DFT results

## In₂AsP [P4̄m2]
MACE-MPA-0 (machine-learned potential) results
frequency of the highest optical mode at Γ in the computed cell: 299.9 cm^-1
mixing energy relative to InP and InAs in the F4̄3m structure: 0.136 meV per atom

## Ba2TiSnO6 [Fm-3m]
GGA-PBE results
frequency of the highest optical mode at Γ in the computed cell: 716.5 cm^-1

## Yb₂SeS [P4/mmm]
PET-OMat-S (machine-learned potential) results
frequency of the highest optical mode at Γ in the computed cell: 236.1 cm^-1
mixing energy relative to YbSe and YbS in the Fm3̄m structure: 28.14 meV per atom

## In₂Al₂AsSb₃ [Cmm2]
GGA-PBEsol results
frequency of the highest optical mode at Γ in the computed cell: 315.8 cm^-1
mixing energy relative to In₄AsSb₃ and Al₄AsSb₃ in the P4̄3m structure: 8.370 meV per atom

## LiS [P6₃/mmc]
GGA-PBEsol results
frequency of the highest optical mode at Γ in the computed cell: 453.6 cm^-1

## W3Te2S4, sheet
r²SCAN results
frequency of the highest optical mode at Γ in the computed cell: 401.1 cm^-1

## GaAl₅As₆ [P31m]
GFN1-xTB (tight binding) results
frequency of the highest optical mode at Γ in the computed cell: 341.7 cm^-1
mixing energy relative to GaAs and AlAs in the P63mc structure: -16 meV per atom

## AlInSb₂ [Pmn2₁]
LDA results
frequency of the highest optical mode at Γ in the computed cell: 311.3 cm^-1

## chalcopyrite GaCuSe₂
CHGNet 0.3.0 (machine-learned potential) results
frequency of the highest optical mode at Γ in the computed cell: 154.3 cm^-1

## SnGeSc₂In₂Se₈ [C222]
PET-OMAD-S (machine-learned potential) results
frequency of the highest optical mode at Γ in the computed cell: 265.7 cm^-1
mixing energy relative to GeScInSe₄ and SnScInSe₄ in the I4̄m2 structure: -1.573 meV per atom

## AlAs [C2/m]
GGA-PBE results
frequency of the highest optical mode at Γ in the computed cell: 389.4 cm^-1

## PbCdMg₂F₈ [I4/mmm]
PET-MAD-S 1.6 (machine-learned potential) results
frequency of the highest optical mode at Γ in the computed cell: 430.4 cm^-1

## ZrGaP₂F [Amm2]
GGA-PBEsol results
frequency of the highest optical mode at Γ in the computed cell: 414.9 cm^-1

## Al₂ScYN₄ [Pmm2]
PET-MAD-S 1.6 (machine-learned potential) results
frequency of the highest optical mode at Γ in the computed cell: 744.1 cm^-1

## TiSc₂SiO₇ [Cm]
LDA results
frequency of the highest optical mode at Γ in the computed cell: 1017 cm^-1
mixing energy relative to Sc₂Si₂O₇ and Sc₂Ti₂O₇ in the C2/m structure: 7.988 meV per atom

## ZrAl₂K₂O₆ [R3̄m]
GGA-PBE results
frequency of the highest optical mode at Γ in the computed cell: 872.8 cm^-1

## GaInN₂ [P4̄m2]
PET-OMat-S (machine-learned potential) results
frequency of the highest optical mode at Γ in the computed cell: 588.5 cm^-1
mixing energy relative to InN and GaN in the F4̄3m structure: 46.76 meV per atom

## Pt₂PdNi₃Si₃ [Amm2]
SevenNet-l3i5 (machine-learned potential) results
frequency of the highest optical mode at Γ in the computed cell: 400.6 cm^-1
mixing energy relative to Pd₄Pt₂Si₃ and Ni₄Pt₂Si₃ in the Amm2 structure: 65.22 meV per atom

## Sn₂GeN₄ [P2₁/m]
MACE-MPA-0+D3(BJ) (machine-learned potential) results
frequency of the highest optical mode at Γ in the computed cell: 776.5 cm^-1

## GeBi₂Te₄ [I4̄m2]
LDA results
frequency of the highest optical mode at Γ in the computed cell: 106.6 cm^-1

## TiO₂ [P4₂/nmc]
GGA-PBEsol results
frequency of the highest optical mode at Γ in the computed cell: 751.2 cm^-1

## Al₄P₃Sb [Cm]
GGA-PBE results
frequency of the highest optical mode at Γ in the computed cell: 423.1 cm^-1

## Ti₂ZrHfO₈ [Amm2]
GGA-PBEsol results
frequency of the highest optical mode at Γ in the computed cell: 738.5 cm^-1

## Ge₄BiSb₃Se₁₀ [Pm]
PET-OMat-S (machine-learned potential) results
frequency of the highest optical mode at Γ in the computed cell: 203.4 cm^-1
mixing energy relative to Ge₂Sb₂Se₅ and Ge₂Bi₂Se₅ in the Cm structure: 0.678 meV per atom

## Si₂SnGe [P4̄m2]
r²SCAN results
frequency of the highest optical mode at Γ in the computed cell: 387.3 cm^-1
mixing energy relative to SiSn and SiGe in the F4̄3m structure: 40.02 meV per atom

## AlScInYN₄ [P2/m]
r²SCAN results
frequency of the highest optical mode at Γ in the computed cell: 641.3 cm^-1

## Zr₂SrBaO₆ [Imm2]
MACE-MPA-0 (machine-learned potential) results
frequency of the highest optical mode at Γ in the computed cell: 740.9 cm^-1
mixing energy relative to SrZrO₃ and BaZrO₃ in the Imma structure: 9.136 meV per atom

## InAgRb₂Br₃Cl₃ [Fmm2]
PET-MAD-S 1.6 (machine-learned potential) results
frequency of the highest optical mode at Γ in the computed cell: 258.9 cm^-1

## Hg₄TeSe₃ [P4̄3m]
GGA-PBE results
frequency of the highest optical mode at Γ in the computed cell: 147.9 cm^-1
mixing energy relative to HgTe and HgSe in the F4̄3m structure: 7.810 meV per atom

## GaInAl₂Te₂Se₂ [C2]
MACE-MPA-0 (machine-learned potential) results
frequency of the highest optical mode at Γ in the computed cell: 318.4 cm^-1

## Be₂SeS [P4̄m2]
PET-OMAD-S (machine-learned potential) results
frequency of the highest optical mode at Γ in the computed cell: 629.6 cm^-1
mixing energy relative to BeSe and BeS in the F4̄3m structure: 15.09 meV per atom

## In₃SbS₄ [I4̄3m]
PET-MAD-S 1.6 (machine-learned potential) results
frequency of the highest optical mode at Γ in the computed cell: 339.4 cm^-1